Calculated properties

| compound | space group | case | functional | remark | formation energy [eV] |
|---|---|---|---|---|---|
| Ti₂MnFeRh₂Al₂ | P4̄m2 | neutral manganese vacancy, vs. pure elements, 32 atoms/cell | DFT (PBEsol) | - | 0.88 |
| MgRh4Zn3 | R-3m | neutral Zn vacancy (site 2 of 2), 32-atom cell, from the pure elements | SOGGA11 | doubtful: it includes the strain energy of another functional's geometry | 2.68 |
| TiMoCN | P3̄m1 | neutral titanium vacancy (next to 6 C), vs. pure elements, 32 atoms/cell | DFT-LDA | doubtful: it includes the strain energy of another functional's geometry | 5.53 |
| MgZnGa₄O₈ (magnesium zinc gallium oxide) | R3m | neutral oxygen interstitial, vs. pure elements, 28 atoms/cell | DFT-LDA | doubtful: it includes the strain energy of another functional's geometry | 2.08 |